Within HSE06 on r²SCAN+rVV10 geometries, wurtzite GaN with Ge on 12.5% of the cation sites and compensating vacancies on 4.17% of the cation sites (stress-free, one quasi-random Ga40Ge6N48 cell, lowest unconstrained path found for polarization reversal in 48 formula units) is found to have a calculated bandgap energy (at the transition state) of 2.2 eV.

tetragonal (P42/nmc) ZrO2 with Ni on 6.25% of the cation sites and compensating vacancies on 3.12% of the O sites (stress-free, one quasi-random Zr30Ni2O62 cell) was studied in HSE06 (remark: not checked against measurements; the tetragonal cell is distorted, and is tetragonal only on average), where its calculated bandgap energy (counting any defect levels) equals 4.9 eV.

Within HSE06 on r²SCAN+rVV10 geometries, vacancy-compensated Ga-doped Hf$_{0.5}$Zr$_{0.5}$O$_2$ (monoclinic, P21/c) with 6.25% Ga on cation sites and 1.56% vacancies on O sites (epitaxially strained to the (111) plane of the polar phase at -1% biaxial strain, in its own lowest-energy orientation, single Hf$_{15}$Zr$_{15}$Ga$_2$O$_{63}$ SQS) (remark: not checked against measurements; the monoclinic phase is strongly distorted) is found to have a calculated bandgap energy (counting any defect levels) of 5.8 eV.

Within HSE06, Mg-W co-doped wurtzite AlN with 25% Mg and 8.33% W on the cation sites (cell and ions relaxed to zero stress, single Al$_{32}$Mg$_{12}$W$_4$N$_{48}$ SQS cell) (remark: this method missed its lab check) is found to have a calculated bandgap energy (counting any defect levels) of 1.6 eV.